DFT results

MoAs in I4_1md, tetragonal, at a (001) biaxial strain of +0.5%
functional: PBE
DOS within ~0.4 eV of E_F: 0.680 states/eV per atom

Hf5Al2C3 in R-3m, rhombohedral
functional: rVV10
DOS within ~0.4 eV of E_F: 0.283 states/eV per atom

ordered Cd0.8Hg0.2Te(11-20) slab in R3m, rhombohedral, 9.2 Å thick film
functional: PW91
EA: 3.69 eV

FeSb3 in Im-3, neutral Fe-on-Sb antisite, 32-atom cell
functional: PBE
DOS within ~0.4 eV of E_F: 0.794 states/eV per atom
spin polarisation of the electronic states near the Fermi level: -48.18 %
total spin magnetic moment of the cell: 8.895 μB
maximum spin magnetic moment on a single atom: 2.558 μB

Ti2SiGe in C2/m, (100) surface, 6.5 Å film
functional: LDA
DOS within ~0.2 eV of E_F: 0.666 states/eV per atom

BiTe in P-3m1, Se substituting for Te (site 2 of 3), 16.7% Se
functional: PBE+D3
calculated ε(lowest unoccupied) − ε(highest occupied): 0.189 eV

HfPtSeSTe2, sheet
functional: PBEsol
remark: doubtful
DOS within ~0.4 eV of E_F: 0.252 states/eV per atom

TaNbC2 in R-3m, V substituting for Nb, 1 in 7
functional: LDA
DOS within ~0.4 eV of E_F: 0.347 states/eV per atom

TeSe2 in P1, triclinic
functional: PBE
remark: doubtful: it relaxed to a cell whose proportions differ from the given one's by over 8%
mixing energy relative to Te and Se in the P3121 structure: -10.98 meV atom⁻¹

hexagonal GaN, neutral N interstitial (N(i)), simulation box of 36 atoms
functional: LDA
total spin magnetic moment of the cell: 1 μB
maximum spin magnetic moment on a single atom: 0.451 μB

In2Ga4P2Sb3As in P1, triclinic
functional: HSE06@PBE
calculated band gap: 0.69 eV

ordered In0.5Ga0.5S0.5Se0.5 in R3m, rhombohedral
functional: PBE+D3(BJ)
mean atomic volume: 25.1 Å³/atom

c-Si, neutral H interstitial defect (H(i)), vs. pure elements, 32 atoms/cell
functional: PET-OMat-S (machine-learned potential)
formation energy E_f: 1.37 eV

BaN2(010) slab in C2/c, monoclinic, 8.7 Å thick film
functional: r²SCAN
surface energy σ: 0.68 J m-2

CrSBr, free-standing 2D crystal
functional: r²SCAN
maximum spin magnetic moment on a single atom: 3.000 μB

Ti2Te2P in R-3m, rhombohedral, free-standing 2D crystal, 2-layer slab
functional: r2SCAN+rVV10
WF: 5.06 eV